First-principles data

Within r2SCAN, the Mn₄AlC₂As(112̄0) surface in P6̄m2 (slab thickness = 7.3 Å) (remark: doubtful) is found to have a work function of 4.39 eV.

Within HSE06, the Ti₄C₂PSe(112̄0) surface in P6̄m2 (slab thickness = 6.4 Å) is found to have a work function of 4.27 eV.

Within r2SCAN+SOC, the Zr₄GeSi(101) surface in P4/mcc (slab thickness = 4.1 Å) is found to have a work function of 3.50 eV.

the BaPtGa(100) surface in P4/nmm (slab thickness = 11.6 Å) was studied in rev-vdW-DF2, where its work function equals 2.99 eV.

Within HSE06, the RhSn₄(110) surface in I4₁/acd (slab thickness = 8.9 Å) is found to have a work function of 4.31 eV.

the LaIrAl₂(112̄0) surface in R3m (slab thickness = 6.5 Å) was studied in vdW-DF3-opt2, where its work function equals 3.93 eV.

Within LDA, the Sc₆As₅Se(010) surface in C2/m (slab thickness = 17.2 Å) is found to have a work function of 3.97 eV.

Within vdW-DF2, the ScZr₂Zn₆(101̄0) surface in P6/mmm (slab thickness = 19.2 Å) is found to have a work function of 4.60 eV.